{"formula": "Pd2Mo", "sg": "R-3m, No. 166", "xc": "hybrid DFT (HSE06)", "calculated energy gap [eV]": 0.0}
{"formula": "NbTiSi4 (100)", "sg": "C2/m, No. 12", "case": "13.6-Å-thick slab", "xc": "HSE12s", "calculated energy gap [eV]": 0.0}